Computed values

crystal  space group  functional  result
K2YO2  P-3m1  r2SCAN meta-GGA  r2SCAN resistivity of a square wire of width 8 nm at 300 K 18.4 micro-ohm cm
orthorhombic W2C  -  Ziman's formula (on r2SCAN's electron-phonon coupling, with PBEsol's spin-orbit correction)  phonon-limited TCR at 300 K (r2SCAN, including any SOC correction) 0.380 % per K